DFT results

At the MS1 level, Cr3Te4 in R-3 shows a volume of 22.3 Å³ per atom. According to LDA, NiAs-type aluminum arsenide ((0001) in-plane biaxial strain of -2%) (remark: doubtful) has an energy relative to the unstrained cell of 6.931 meV/atom. At the r²SCAN level, Sc5Pt4Sn in P4/mmm shows a lattice constant a of 3.269 Å, a lattice constant c of 17.65 Å, a density of 9.889 g/cm³, a mean distance to the nearest neighbour of 2.875 Å, a shortest distance from Sc to its first shell of neighbours of 2.838 Å and a longest distance from Sc to its first shell of neighbours of 3.304 Å. According to WC, CaAu4Pt2 in I4/mmm has a computed band gap of 0.00 eV. According to HSE06, molybdenum diarsenide in C2/m ((001) in-plane biaxial strain of +3.6%) has a computed band gap of 0.00 eV. Measurements on unstrained MoAs2 (C2/m) find a band gap of 0 eV (a metal, no gap). According to HSE06, Sr3MoS6 in C2/m has a mean distance from the Mo site to its 6 nearest neighbours of 2.378 Å. According to LDA, Ba4CuAuAs2 in P4/mmm (remark: doubtful: the gap is so narrow that the bands may be inverted) has a hole mass (harmonic mean over directions) of 0.182 m_e. At the LDA level, HfTi3Sn2 in P3m1 (remark: doubtful: it includes the strain energy of another functional's geometry) shows an energy relative to the P-6m2 order of -41.79 meV/atom. According to PET-OMat-S (machine-learned potential), FeRu2Co2Pt4 in Cm (remark: without LO-TO splitting) has a highest zone-center phonon of 218 cm⁻¹. According to r²SCAN, C3Si7 in Cm has a mean distance from the C site to its 4 nearest neighbours of 1.957 Å. According to MACE-MPA-0 (machine-learned potential), Cs2HgSnS4 in C2 has a bulk modulus of 18 GPa. According to r²SCAN, C14H24Ge2 in C2/m (remark: doubtful: it includes the strain energy of another functional's geometry) has a formation energy of -0.09 eV per atom.